According to GFN1-xTB (tight binding), Ti₃NbN₄ [I4/mmm, no. 139] has a C44 of 105.5 GPa, an isotropic Poisson ratio (VRH) of 0.295, a longitudinal acoustic velocity (polycrystalline average) of 7.523 km s⁻¹, a speed of sound (shear waves, polycrystal) of 4.053 km s⁻¹ and a θD from the mean sound velocity of 659.2 K.

According to PBEsol, MgRh₂B₂ [I4/mmm, no. 139] (fixed MgCo₂B₂ cell) has a ρ(300 K) of 7 μΩ-cm.

According to r²SCAN-L, B₃AlN₃As [Pm, no. 6] has a DOS near EF (about ±0.4 eV) of 0.149 states/eV per atom.

According to SevenNet-l3i5 (machine-learned potential), Ta₄Mo [R3̄m, no. 166] (+2.25% uniaxial deformation along [112̄0]) has an E(ε) − E(0) of 1.971 meV per atom and a uniaxial stress σ (positive in tension) of 1.557 GPa.